Calculations on LiMnOS (space group #156) with PET-OMat-S (machine-learned potential) yield a lowest optical phonon at the zone centre (negative if imaginary) of -73.75 cm⁻¹.
Calculations on Cs$_2$Pb$_2$Cl$_3$Br$_3$ (space group #115) with PBEsol+D3 yield a mean electron effective mass of 0.21 electron masses.
With PET-OMAD-S (machine-learned potential), we obtain for bcc molybdenum (+2.4% biaxial strain in the (001) plane) an energy relative to the unstrained cell of 24.24 meV/atom and a mean in-plane stress, positive in tension of 10.32 GPa.
With PET-MAD-S 1.6 (machine-learned potential), we obtain for a sheet of Nb$_2$MoReSeS$_7$ (+1.5% biaxial strain in its plane) an energy relative to the unstrained cell of 6.112 meV/atom and a mean in-plane stress, positive in tension of 2.056 N/m.
Calculations on Ta$_2$O$_5$ (tantala) (space group #65) (-1% biaxial strain in the (100) plane) with PBE (remark: doubtful) yield a mean electron effective mass of 0.41 electron masses.
With SevenNet-0 (machine-learned potential), we obtain for Hf3ZrO8 (space group Amm2) a volume of 11.4 Å³ per atom.
Calculations on Zr$_5$C$_2$N$_3$ (space group #139) with PBEsol yield a formation energy of -1.57 eV per atom.
Calculations on rutile hafnia (-1% uniaxial strain along [100]) with PBEsol yield a lattice constant c of 3.202 Å, a density of 9.469 g/cm³, a mean distance to the nearest neighbour of 2.073 Å, a shortest distance from O to its first shell of neighbours of 2.073 Å, a longest distance from O to its first shell of neighbours of 2.077 Å and a mean transverse strain of 0.376 %. Experiment gives unstrained HfO2 (phase not stated) a density of 10.01 g/cm³.
Calculations on PdNi$_3$Ge$_2$Si$_2$ (space group #6) with SevenNet-l3i5 (machine-learned potential) (remark: without LO-TO splitting) yield a highest zone-center phonon frequency of 366 cm⁻¹.
Calculations on a sheet of WSSe (+3% uniaxial strain in its plane, at right angles to a shortest lattice vector) with revPBE (remark: doubtful) yield a hole mass (harmonic mean over directions) of 0.416 m_e.
Calculations on Ba$_2$BiNbO$_6$ (space group #123) (at 5 GPa) with r2SCAN yield a density of states within about 0.2 eV of the Fermi level of 0.128 states/eV per atom.
With r2SCAN+D3(BJ)-ATM+SOC, we obtain for a sheet of CaHI (calcium hydride iodide) a mean electron effective mass of 0.49 electron masses.
With PBEsol, we obtain for PtCuAl$_2$ (space group #10) (+3% biaxial strain in the (001) plane) a density of states within about 0.2 eV of the Fermi level of 0.345 states/eV per atom, a mean Fermi velocity of 7.125 10⁵ m/s, an energy relative to the unstrained cell of 20.30 meV/atom and a mean in-plane stress, positive in tension of 7.407 GPa.
With PET-OMAD-S (machine-learned potential), we obtain for In$_2$BPSb$_2$ (space group #156) a shear modulus (Hill average) of 25.15 GPa, a Young's modulus (Hill average) of 66.05 GPa, an elastic constant C11 of 85.29 GPa, an elastic constant C12 of 36.62 GPa, an elastic constant C13 of 41.52 GPa and an elastic constant C33 of 131.9 GPa.
With MACE-MPA-0 (machine-learned potential), we obtain for a sheet of BiPSeTe$_2$ a formation energy of -0.04 eV per atom.
Calculations on MnPd$_2$Sb (space group #221) with PET-OMat-S (machine-learned potential) yield a formation energy of -0.28 eV per atom.